Compound & Symmetry & Case & Functional & Remark & Zero-field splitting D (spin-spin part only) [MHz] & Size of the zero-field splitting E (spin-spin part only) [MHz] \\
\hline
C & Fd-3m & Al on C's site next to Mg on C's site, charge +1, spin 1, about C3v symmetry & PBEsol on HSE06 geometries & such values missed their lab check; not corrected for spin contamination & 2022 & 0.00 \\
3C-SiC & - & substitutional Mg impurity at the Si site, 3C phase, S = 3/2 center with net charge +1 e, local symmetry close to T$_d$ & PBEsol on HSE06 geometries & such values missed their lab check; not corrected for spin contamination; values under 150 MHz may be the supercell's & 0.00 & 0.00 \\